DFT results

gaseous TaF2(OH), name: difluoro(hydroxo)tantalum by B2GP-PLYP-D3(BJ)//ωB97X-D3(BJ) (remark: not checked against measurements) => vertical ionisation energy (VIE) 7.57 eV, adiabatic ionisation potential (AIP) 7.48 eV, adiabatic EA 0.48 eV, first VDE of the corresponding monoanion 1.08 eV